DFT results

1. amorphous GaZnO_x (Ga/Zn = 1/1), O atom (bonded to 1 Ga and 2 Zn; to 2 Ga and 2 Zn without the defect; 3.19 Å from the defect) at an O vacancy (charge 0; the missing O was bonded to 1 Ga and 2 Zn; nearest metals Ga at 1.5 Å, Zn at 1.6 Å, Zn at 1.8 Å, Zn at 2.9 Å and Zn at 3.8 Å): LAK on r2SCAN geometries (remark: such values missed their lab check; a learned potential made the glass) quadrupole coupling C_Q of ¹⁷O 2.75 MHz
2. amorphous InZnO_x (In/Zn = 5/1), O atom (bonded to 4 In; 3.56 Å from the defect) at an O vacancy holding two H (charge +2; as one H on metal and a hydroxyl; the missing O was bonded to 3 In; nearest metals In at 1.9 Å, In at 2.2 Å, In at 2.7 Å, In at 3.1 Å and In at 3.3 Å): HSE06 on r2SCAN geometries (remark: such values missed their lab check; a learned potential made the glass) quadrupole coupling C_Q of ¹⁷O 1.84 MHz
3. amorphous InZnO_x (In/Zn = 1/1), O atom (bonded to 4 In; 3.75 Å from the defect) at an O vacancy (charge 0; the missing O was bonded to 2 In and 2 Zn; nearest metals Zn at 1.7 Å, In at 1.8 Å, In at 2.1 Å, Zn at 2.3 Å and Zn at 3.0 Å): LAK on r2SCAN geometries (remark: such values missed their lab check; a learned potential made the glass) quadrupole coupling C_Q of ¹⁷O 1.90 MHz
4. amorphous In-Ga-Zn oxide (In:Ga:Zn = 1:3:6), O atom (bonded to 1 Ga and 3 Zn; 3.04 Å from the defect) at an O vacancy holding two H (charge +2; as one H on metal and a hydroxyl; the missing O was bonded to 4 Zn; nearest metals Zn at 1.8 Å, Zn at 2.1 Å, Zn at 2.7 Å, Zn at 2.9 Å and Ga at 3.5 Å): LAK on r2SCAN geometries (remark: such values missed their lab check; a learned potential made the glass) quadrupole coupling C_Q of ¹⁷O 3.90 MHz